Formula  Symmetry  Case  Method  Result
orthorhombic scandium indium nitride ScIn2N3  Immm, #71  (010) surface plane, thickness t = 7.0 Å  r²SCAN  electron affinity χ 3.3 eV
PbFCl-type GdOCl  -  (100) surface plane, thickness t = 9.7 Å  HSE03  calculated E_gap 5.0 eV
Ba2In7Al  P-4m2  -  GGA-PBEsol  density of electronic states g(E) within roughly 0.4 eV on either side of the Fermi level 0.304 states/eV per atom
orthorhombic Ti-W-Cr-Co compound TiWCrCo5  Amm2, #38  -  SevenNet-l3i5 (machine-learned potential)  mean atomic volume 12 Å3/atom